First-principles data

With r2SCAN, we obtain for fergusonite-type EuTaO4 an O a-axis RMS displacement at 298 K of 0.079 Å, an rms displacement of O along the b axis at 298 K of 0.078 Å and an rms vibrational amplitude of oxygen in the c direction at 298 K of 0.080 Å.